First-principles data

Calculations on tetragonal Ce2Se2BrCl (space group P-4m2, No. 115) (uniaxially strained by +2% along [001]) with HSE12s yield a largest local magnetic moment (spin contribution) of 0.984 μB. Calculations on triclinic La4Ni3PtO10 (space group P-1, No. 2) ((001)-plane biaxial strain: -3%) with DFT (r2SCAN) yield a largest local magnetic moment (spin contribution) of 1.626 μB, an E_strained − E_unstrained of 19.81 meV per atom and a direction-averaged in-plane stress σip (positive for tension) of -8.032 GPa. With hybrid DFT (HSE06), we obtain for Sn2CrTe2F2 (space group P-4m2) (+4.5% biaxial strain in the (001) plane, other dimensions held) (remark: not the ground state) a largest local magnetic moment (spin contribution) of 3.896 μB. Calculations on SrCaFeN2 (space group C2/m) (-2.25% uniaxial strain along [100]) with AK13 yield a largest local magnetic moment (spin contribution) of 3.048 μB. Calculations on tetragonal Y3CoZn2 (space group P4/mmm, No. 123) with PBEsol+SOC yield a largest local magnetic moment (spin contribution) of 0.908 μB and a maximum absolute m_orb over all atomic sites of 0.067 μB. Calculations on monoclinic ScMnCl5 (space group C2/c, No. 15) (↑↑↓↓ spin order) with HSEsol yield a largest local magnetic moment (spin contribution) of 4.275 μB and an energy relative to the ferromagnetically initialized state of -1.055 meV per Mn atom. With BEEF-vdW, we obtain for Mg6MnO8 (space group Fm-3m) (-1% uniaxial strain along [001]) a largest local magnetic moment (spin contribution) of 2.813 μB, an E_strained − E_unstrained of 0.745 meV per atom and a uniaxial stress (+ tensile, − compressive) of -2.165 GPa. With HLE16, we obtain for orthorhombic CrRuP (space group Pnma, No. 62) ((001)-plane biaxial strain: +1.6%) a largest local magnetic moment (spin contribution) of 4.025 μB. With DFT (r2SCAN), we obtain for triclinic Ca2AlCrF10 (space group P-1, No. 2) (6 GPa) a largest local magnetic moment (spin contribution) of 2.844 μB. Calculations on rhombohedral Mg2Mn2S3Se (space group R3m, No. 160) (in the Mg2Cd2S3Se lattice) with hybrid DFT (HSE06) yield a largest local magnetic moment (spin contribution) of 4.545 μB. With rVV10, we obtain for ludlockite PbFe4As10O22 ((001)-plane biaxial strain: +1%) (remark: not the ground state) a largest local magnetic moment (spin contribution) of 3.922 μB, an E_strained − E_unstrained of 0.523 meV per atom and a direction-averaged in-plane stress σip (positive for tension) of 0.539 GPa. With DFT (PBEsol), we obtain for Hf4Fe4Cu2Rh2AlIn3 (space group Fmm2) (+1% biaxial strain in the (001) plane, other dimensions held) (remark: doubtful) a largest local magnetic moment (spin contribution) of 1.268 μB. With PBEsol+U, we obtain for Cu2MnZrS4 (space group Fmm2) a largest local magnetic moment (spin contribution) of 4.446 μB. With DFT (r2SCAN), we obtain for tetragonal O (space group P4_2/mnm, No. 136) a largest local magnetic moment (spin contribution) of 0.661 μB. Calculations on rhombohedral MnZn3Te4 (space group R3m, No. 160) (120° spiral spin structure) with DFT (PBEsol) yield a largest local magnetic moment (spin contribution) of 4.119 μB and an energy relative to the ferromagnetically initialized state of -21.96 meV per Mn atom. Calculations on rhombohedral Li3CuF6 (space group R3, No. 146) (in the Li3AgF6 lattice) with DFT (r2SCAN) yield a largest local magnetic moment (spin contribution) of 1.150 μB. Calculations on tetragonal TiFeN (space group P4/nmm, No. 129) (parallel spins) with sX-LDA yield a largest local magnetic moment (spin contribution) of 3.552 μB. With hybrid DFT (HSE06), we obtain for tetragonal GdOCl (space group P4/nmm, No. 129) (uniaxially strained by -3% along [001]) a largest local magnetic moment (spin contribution) of 6.847 μB. Calculations on triclinic Fe3As2O8 (space group P-1, No. 2) ((001)-plane biaxial strain: -1%) with DFT (r2SCAN) yield a largest local magnetic moment (spin contribution) of 3.474 μB, an E_strained − E_unstrained of 1.463 meV per atom and a direction-averaged in-plane stress σip (positive for tension) of -1.789 GPa. Calculations on hexagonal LaCmBr3Cl3 (space group P-6, No. 174) (uniaxially strained by +3% along [11-20]) with DFT (r2SCAN) yield a largest local magnetic moment (spin contribution) of 6.540 μB. Calculations on CrNi6Al (space group P4/mmm) (on the lattice of CrNi6Sn) with AM05 (remark: doubtful: a control may not isolate what it is meant to, or may not be quite as described) yield a largest local magnetic moment (spin contribution) of 1.559 μB. With HSEsol, we obtain for orthorhombic Mn2Co3NiAu2N (space group Fmm2, No. 42) ((001)-plane biaxial strain: -1.5%) a largest local magnetic moment (spin contribution) of 3.608 μB. Calculations on Co2PdSiO4 (space group Fmm2) (+3% biaxial strain in the (001) plane, other dimensions held) with DFT (r2SCAN) yield a largest local magnetic moment (spin contribution) of 2.563 μB, an E_strained − E_unstrained of 18.78 meV per atom and a direction-averaged in-plane stress σip (positive for tension) of 8.404 GPa. With SOGGA, we obtain for orthorhombic Na3PuO4 (space group Fmmm, No. 69) ((001)-plane biaxial strain: +3.6%) a largest local magnetic moment (spin contribution) of 3.311 μB.